Calculations on a neutral Se vacancy in a sheet of Al₂SeS (36-atom cell) with r²SCAN (remark: doubtful) yield an IP of 5.8 eV. With MACE-MPA-0 (machine-learned potential), we obtain for a neutral O vacancy (next to 2 Hg and 4 Mg) in tetragonal ZnHgMg₂O₄ (P4/mmm) (32-atom cell, from the pure elements) an energy of formation of 2.1 eV. With PBE, we obtain for a Si atom occupying a P lattice site in tetragonal BP (boron phosphide) (I4̄m2) (under +1.6% of biaxial strain in the (001) plane, 1 in 16) a ΔE_sub of 1.7 eV. With TPSS, we obtain for tetragonal VTa₂C₃ (I4/mmm) a DOS within ~0.4 eV of EF of 0.426 states/eV per atom.